Computed values

According to DFT-r2SCAN, S at the (10-13)[1-210] symmetric tilt grain boundary in hcp Ru (substituting for Ru, 4.5 solute atoms per nm²) has a shortest S-Ru distance of 2.33 Å, a shortest S-S distance of 2.70 Å, a Bader charge of the S solute of -0.50 e and an expansion normal to the boundary, relative to the clean one of -0.12 Å.